| formula | case | theory | remark | ΔE_seg (bulk Mo substitutional reference, negative = exothermic segregation) [eV] |
|---|---|---|---|---|
| Ag at the [1-10] Σ19 (116) symmetric tilt grain boundary in bcc Mo | most stable interstitial site, one solute atom per 0.61 nm² | r2SCAN | this method missed its lab check | -0.80 |